Calculated properties

orthorhombic (Pca2_1) ZrO2(111) ferroelectric capacitor with Ru(0001) electrodes at zero bias, 6 cation planes thick, hcp Ru strained to fit the film, abrupt single-domain model, polarization counted from cubic fluorite, with 1/2 F added for each outermost cation at its top interface, polarized toward the top interface by PBEsol on r²SCAN+rVV10 geometries (remark: not checked against measurements; rough, as the potential in the film isn't linear; the film became distorted at an interface) → electric field in the film perpendicular to the interfaces (positive in the polarisation direction) 1.2 MV/cm